formula  symmetry  functional  remark  formation enthalpy [eV atom⁻¹]  experiment
HfTiSe<sub>2</sub>Te<sub>2</sub>  P3m1, No. 156  HSE06+D3(BJ)  -  -1.1  -
YTaGe  P4/nmm, No. 129  PET-OMat-S (machine-learned potential)  -  -0.6  -
Rb<sub>2</sub>SiSe<sub>3</sub>  P-1, No. 2  SG4  doubtful: it includes the strain energy of another functional's geometry  -0.9  -
ScMoN<sub>3</sub>  Ama2, No. 40  PET-MAD-S 1.6 (machine-learned potential)  -  -1.0  -
AuAsO4  C2/c  SevenNet-0 (machine-learned potential)  -  -0.7  -
Mg5S4Se  I4/mmm  r²SCAN  -  -1.6  -
In<sub>6</sub>P<sub>5</sub>N  C222, No. 21  vdW-DF2  doubtful: it includes the strain energy of another functional's geometry  -0.1  -
Zn3GaO4  I-42m  LDA  -  -1.6  -
CaPbTeBr<sub>2</sub>  P2/m, No. 10  optB88-vdW  -  -1.5  -
PdGeSi  I4mm, No. 107  r²SCAN  -  0.1  -
Ca<sub>6</sub>AlPbO<sub>2</sub>  Fm-3m, No. 225  LDA  -  -1.6  -
Lu<sub>3</sub>Y<sub>2</sub>GaN<sub>6</sub>  P-6m2, No. 187  HSE06  doubtful: it includes the strain energy of another functional's geometry  -1.4  -
Hf<sub>2</sub>V<sub>2</sub>C<sub>3</sub>  I4/mmm, No. 139  AM05  doubtful: it includes the strain energy of another functional's geometry  -0.5  -
fergusonite YNbO4  C2/c  HSE06  -  -3.3  -
CdGaAsSe  R3m, No. 160  PBEsol  -  -0.4  -
ScIr<sub>2</sub>AuB<sub>2</sub>  Cmmm, No. 65  r²SCAN  -  -0.4  -
Na<sub>2</sub>BaSnBr<sub>6</sub>  R3, No. 146  vdW-DF  -  -1.9  -
CsClF<sub>6</sub>  R-3m, No. 166  HSE06  -  -1.1  -
ZnGePAs  R3m, No. 160  r²SCAN  -  -0.2  -
TaV<sub>2</sub>C<sub>3</sub>  P-6m2, No. 187  AM05  doubtful: it includes the strain energy of another functional's geometry  -0.1  -
Gd<sub>3</sub>CsNa<sub>2</sub>S<sub>6</sub>  C2/m, No. 12  r²SCAN  -  -2.0  -
MnHg3Se4  P-42m  r²SCAN+rVV10  doubtful: it includes the strain energy of another functional's geometry  -0.4  -
TiSn<sub>2</sub>  I4/mcm, No. 140  r²SCAN+D3(BJ)+SOC  -  -0.2  -
Sc<sub>2</sub>InBN<sub>4</sub>  R3m, No. 160  r²SCAN  -  -0.6  -
FeSi  Pm-3m  RPA@r²SCAN  -  -0.3  FeSi (P213): formation enthalpy = -78.659 kJ/mol (298 K)
LuYO<sub>4</sub>  Cm, No. 8  PBEsol  -  -3.0  -
TiPdAs  P-62m, No. 189  r²SCAN  -  -0.8  -
HfZr<sub>3</sub>Cu<sub>2</sub>  P4mm, No. 99  r²SCAN  -  -0.1  -
KNaLi<sub>2</sub>Be<sub>4</sub>P<sub>4</sub>  C2/m, No. 12  optB88-vdW  doubtful: it includes the strain energy of another functional's geometry  -0.6  -
V4GePN2  P-6m2  r²SCAN  -  -0.9  -
VPtGa  P6<sub>3</sub>/mmc, No. 194  PBEsol  not the ground state; doubtful  -0.5  -
LiCaScF<sub>6</sub>  P3, No. 143  r²SCAN  -  -4.0  -